Relaxed structures from a DFT study of N in place of O at the head-to-tail 90° domain wall on (101) in tetragonal PbTiO3

They can include metastable forms and reference structures, such as a clean host or a free molecule. Learned potentials proposed many of the starting structures, and made any amorphous part.

The defect with the wall at one place (NO155Pb52Ti52, charge -1), relaxed in r2SCAN+rVV10:
260
Lattice="5.7218 7.7498 0 -5.7218 7.7498 0 3.1135 -0.0001 37.0891" pbc="T T T"
O 1.325 1.938 0.382
O -1.523 5.813 0.437
O 1.325 5.813 0.382
O 4.199 5.813 0.437
O -1.523 9.688 0.437
O 1.325 9.688 0.382
O 4.199 9.688 0.437
O 1.325 13.563 0.382
O -0.074 3.876 1.805
O -0.074 7.751 1.805
O 5.648 7.751 1.805
O -0.073 11.626 1.805
Ti -0.266 1.938 2.066
Ti -0.266 5.813 2.066
Ti -0.266 9.688 2.066
Ti -0.266 13.563 2.066
Pb 2.492 3.876 2.2
Pb -3.229 7.751 2.199
Pb 2.492 7.751 2.2
Pb 2.493 11.625 2.199
O 1.276 1.938 3.24
O 1.275 5.813 3.24
O 1.276 9.688 3.24
O 1.276 13.563 3.239
O -1.587 5.813 3.254
O 4.135 5.813 3.255
O -1.587 9.688 3.255
O 4.135 9.688 3.255
O 2.592 3.876 4.656
O -3.13 7.751 4.656
O 2.592 7.75 4.656
O 2.592 11.625 4.656
Ti -3.374 5.813 4.931
Ti 2.347 5.813 4.933
Ti -3.374 9.688 4.932
Ti 2.347 9.688 4.932
Pb -0.63 3.875 5.052
Pb -0.63 7.751 5.052
Pb 5.092 7.75 5.052
Pb -0.63 11.626 5.052
O 1.034 1.938 6.103
O -1.817 5.813 6.098
O 1.034 5.813 6.104
O 3.904 5.813 6.1
O -1.817 9.688 6.099
O 1.034 9.688 6.103
O 3.905 9.688 6.099
O 1.034 13.563 6.102
O -0.513 3.875 7.521
O -0.513 7.751 7.521
O 5.209 7.75 7.521
O -0.513 11.626 7.521
Ti -0.761 1.937 7.796
Ti -0.762 5.813 7.795
Ti -0.761 9.689 7.796
Ti -0.762 13.563 7.796
Pb 1.983 3.876 7.928
Pb -3.737 7.751 7.924
Pb 1.983 7.75 7.928
Pb 1.984 11.625 7.924
O 0.801 1.939 8.958
O -2.076 5.813 8.964
O 0.8 5.813 8.959
O 3.649 5.813 8.97
O -2.073 9.69 8.967
O 0.801 9.688 8.958
O 3.648 9.686 8.967
O 0.803 13.563 8.954
O 2.094 3.877 10.384
O 2.094 7.75 10.384
O -3.624 7.751 10.38
O 2.098 11.625 10.38
Ti 1.853 1.938 10.664
Ti 1.848 5.813 10.667
Ti 1.853 9.688 10.664
Ti 1.853 13.563 10.66
Pb -1.125 3.868 10.791
Pb -1.125 7.758 10.791
Pb 4.597 7.751 10.796
Pb -1.125 11.626 10.796
O 0.533 1.934 11.827
O -2.308 5.813 11.816
O 0.527 5.813 11.829
O 3.403 5.813 11.832
O -2.313 9.689 11.825
O 0.533 9.692 11.827
O 3.409 9.687 11.825
O 0.53 13.563 11.819
O -1.007 3.869 13.245
O 4.702 7.748 13.248
O -1.007 7.757 13.245
O -1.019 11.628 13.248
Ti -1.224 5.813 13.512
Ti 4.474 5.813 13.533
Ti -1.244 9.693 13.542
Ti 4.477 9.683 13.542
Pb 1.5 3.864 13.664
Pb -4.213 7.751 13.657
Pb 1.5 7.762 13.664
Pb 1.509 11.625 13.657
O 0.304 1.931 14.684
O -2.538 5.813 14.685
O 0.321 5.813 14.676
O 3.169 5.813 14.731
O -2.577 9.685 14.704
O 0.304 9.696 14.684
O 3.144 9.692 14.704
O 0.312 13.563 14.67
O 1.597 3.873 16.106
O -4.077 7.763 16.082
O 1.596 7.753 16.106
O 1.645 11.613 16.082
Ti 1.488 1.952 16.404
Ti 1.465 5.813 16.391
Ti 1.488 9.674 16.404
Ti 1.446 13.563 16.402
Pb -1.514 7.739 16.472
Pb 4.335 7.685 16.521
Pb 4.208 11.636 16.472
Pb -1.387 11.691 16.521
O -2.722 5.813 17.531
O -2.769 9.671 17.548
O 2.952 9.705 17.548
O 0.095 1.903 17.585
O 0.089 5.813 17.576
O 2.924 5.813 17.552
O 0.095 9.723 17.585
N 0.059 13.563 17.588
O 4.335 3.865 18.992
O -1.344 7.753 18.951
O 4.335 7.762 18.993
O 4.378 11.623 18.951
Ti -1.159 5.813 19.196
Ti 4.636 5.813 19.183
Ti -1.152 9.681 19.215
Ti 4.57 9.694 19.215
Pb 1.839 3.901 19.331
Pb -3.916 7.739 19.312
Pb 1.839 7.725 19.331
Pb 1.806 11.636 19.312
O 3.027 1.925 20.402
O 0.146 5.813 20.407
O 2.983 5.813 20.399
O 0.158 9.695 20.414
O 3.027 9.701 20.402
O 5.88 9.681 20.414
O 3.018 13.563 20.383
O 5.896 5.813 20.453
O 1.694 3.87 21.819
O 7.417 7.749 21.817
O 1.694 7.756 21.819
O 1.695 11.627 21.817
Ti 1.958 1.935 22.06
Ti 1.968 5.813 22.052
Ti 1.958 9.691 22.06
Ti 1.949 13.563 22.059
Pb -0.78 3.881 22.163
Pb -0.78 7.745 22.163
Pb 4.939 7.747 22.16
Pb -0.782 11.629 22.16
O 0.381 5.813 23.242
O 0.385 9.691 23.246
O 6.107 9.684 23.246
O 3.256 13.563 23.247
O 3.254 1.937 23.258
O 3.262 5.813 23.255
O 6.115 5.813 23.257
O 3.254 9.689 23.258
O 4.795 3.876 24.674
O 4.795 7.75 24.674
O -0.926 7.751 24.669
O 4.796 11.625 24.669
Ti -0.657 5.813 24.908
Ti 5.063 5.813 24.915
Ti -0.658 9.689 24.91
Ti 5.064 9.687 24.91
Pb 2.324 3.876 25.021
Pb -3.398 7.75 25.021
Pb 2.324 7.75 25.021
Pb 2.324 11.626 25.021
O 3.486 1.937 26.093
O 0.639 5.813 26.105
O 3.485 5.813 26.095
O 6.359 5.813 26.113
O 0.638 9.687 26.106
O 3.486 9.689 26.093
O 6.36 9.688 26.106
O 3.485 13.563 26.091
O 2.182 3.875 27.52
O 2.182 7.75 27.52
O 7.903 7.75 27.52
O 2.182 11.625 27.52
Ti 2.447 1.938 27.765
Ti 2.447 5.813 27.766
Ti 2.447 9.688 27.765
Ti 2.447 13.563 27.764
Pb -0.293 3.875 27.877
Pb -0.293 7.75 27.877
Pb 5.429 7.75 27.878
Pb -0.293 11.625 27.878
O 0.872 5.813 28.944
O 6.595 5.813 28.946
O 0.873 9.688 28.945
O 6.594 9.688 28.945
O 3.747 1.938 28.956
O 3.747 5.813 28.957
O 3.747 9.688 28.956
O 3.747 13.563 28.955
O 5.294 3.875 30.372
O -0.428 7.75 30.372
O 5.294 7.75 30.372
O 5.293 11.625 30.372
Ti -0.166 5.813 30.623
Ti 5.556 5.813 30.623
Ti -0.166 9.688 30.623
Ti 5.556 9.688 30.623
Pb 2.817 3.875 30.735
Pb -2.904 7.75 30.735
Pb 2.817 7.75 30.735
Pb 2.817 11.625 30.735
O 3.984 1.938 31.799
O 1.14 5.813 31.807
O 3.984 5.813 31.799
O 6.862 5.813 31.808
O 1.14 9.688 31.807
O 3.984 9.688 31.799
O 6.862 9.688 31.807
O 3.983 13.563 31.798
O 2.684 3.876 33.224
O 2.685 7.75 33.224
O 8.406 7.75 33.224
O 2.684 11.625 33.224
Ti 2.93 1.938 33.481
Ti 2.93 5.813 33.481
Ti 2.93 9.688 33.481
Ti 2.93 13.563 33.481
Pb 0.196 3.876 33.59
Pb 0.196 7.75 33.59
Pb 5.918 7.75 33.59
Pb 0.196 11.625 33.59
O 1.367 5.813 34.649
O 7.089 5.813 34.65
O 1.367 9.688 34.649
O 7.089 9.688 34.649
O 4.246 1.938 34.666
O 4.246 5.813 34.666
O 4.246 9.688 34.666
O 4.246 13.563 34.666
O 5.773 3.876 36.059
O 0.051 7.75 36.059
O 5.772 7.75 36.059
O 5.773 11.625 36.059
Ti 0.224 5.813 36.336
Ti 5.946 5.813 36.336
Ti 0.224 9.688 36.336
Ti 5.946 9.688 36.336
Pb 3.199 3.876 36.422
Pb -2.522 7.75 36.422
Pb 3.199 7.751 36.422
Pb 3.199 11.625 36.422
